First-principles data

| compound | method | remark | result |
|---|---|---|---|
| P6₃/mmc Tc(10-10) deposited on Fm-3m TiN(100) | r2SCAN+rVV10 | - | work of separation 2.49 J/m²; shortest distance across 2.11 Å; contact potential 1.84 eV |
| Cmc2₁ Zn₂PN₃(100) deposited on Fm-3m CdF₂(110) | r2SCAN+rVV10 | - | work of separation 1.30 J/m²; shortest distance across 1.95 Å; interface dipole 0.00821 eV |
| ZnSe(110) covered by PtSi | r2SCAN | - | interface energy 1.10 J/m² |
| P-3m1 MgBr₂(0001)/C2/m Gd₃BiO₃(001) | r2SCAN+rVV10 with HSE06 band edges | 4f levels left out | valence offset (film less substrate) -5.98 eV; conduction offset (film less substrate) -1.14 eV |
| Pbam Y₄C₅(010) deposited on Pnma TiSi(001) | r2SCAN+rVV10 | - | work of separation 3.86 J/m²; shortest distance across 2.05 Å; contact potential -1.17 eV |
| Fm-3m PtSn2(111) on Fm-3m Cu(111) | r2SCAN+rVV10 | - | work of separation 1.86 J/m²; shortest distance across 2.46 Å; contact potential -0.613 eV |
| F-43m ZnSe(110) deposited on R-3m NaInS₂(10-14) | r2SCAN+rVV10 | - | work of separation 0.455 J/m²; shortest distance across 2.43 Å; interface dipole 1.24 eV |
| Pnma Sb₂S₃(100) deposited on P4/nmm SnO(001) | r2SCAN+rVV10 | - | work of separation 0.246 J/m²; shortest distance across 3.67 Å; interface dipole 0.196 eV |